Calculated properties

formula & system & functional & remark & result \\
\hline
Ru(0001) (clean surface) & full inhibitor layer of 2,2,6,6-tetramethyl-3,5-heptanedione (enol) (bound by Hthd → C11H19O2* + ½ H2), 1.57 nm² slab cell, inhibitor loading 1.9 molecules/nm² & r2SCAN+rVV10 & - & diameter of the largest gap after removing the most weakly bound molecule 4.9 angstrom; surface coverage θ from the molecules' van der Waals radii 0.95; largest opening diameter 2.0 angstrom; average layer height above the surface, taken at the molecules' uppermost atoms 5.8 angstrom \\
clean TiN (100) facet & full inhibitor layer of (diethylamino)trimethylsilane (bound by SiMe3(NEt2) → SiC7H18N* + ½ H2), 1.78 nm² slab cell, inhibitor loading 1.7 molecules/nm² & r2SCAN+rVV10 & this layer may not form & diameter of the largest gap after removing the most weakly bound molecule 6.2 angstrom; surface coverage θ from the molecules' van der Waals radii 0.81; largest opening diameter 3.2 angstrom; average layer height above the surface, taken at the molecules' uppermost atoms 5.7 angstrom \\
Cu(111) (clean surface) & full inhibitor layer of methanesulfonic acid (bound by MeSO3H → CH3SO3* + ½ H2), 1.48 nm² slab cell, inhibitor loading 5.4 molecules/nm² & r2SCAN+rVV10 & - & diameter of the largest gap after removing the most weakly bound molecule 2.4 angstrom; surface coverage θ from the molecules' van der Waals radii 0.98; largest opening diameter 0.8 angstrom; average layer height above the surface, taken at the molecules' uppermost atoms 4.7 angstrom \\
dried amorphous SiO2, with strained, exposed Si and 1.4 free OH per nm² & full inhibitor layer of aniline (bound by aniline → C6H6N* + H*, opening a bond of the surface), 1.45 nm² cell, 1.4 molecules per nm² & r2SCAN+rVV10 & one more molecule would fit; one patch of a glass that a learned potential made; sensitive to the site; the layer with a gap isn't in its best packing; the slab has a lower form & diameter of the largest gap after removing the most weakly bound molecule 9.9 angstrom \\
W(110) (clean surface) & full inhibitor layer of butylphosphonic acid (bound by BuPO3H2 → PC4H10O3* + ½ H2), 1.48 nm² slab cell, inhibitor loading 5.4 molecules/nm² & r2SCAN+rVV10 & its electronic state is in doubt & diameter of the largest gap after removing the most weakly bound molecule 0.1 angstrom \\